DFT results

When Cu2 Ge1 S3 [Imm2] is calculated with DFT-r2SCAN, the a-axis lattice constant is 3.750 Å, the length of lattice vector b is 11.10 Å and the c lattice constant is 5.276 Å.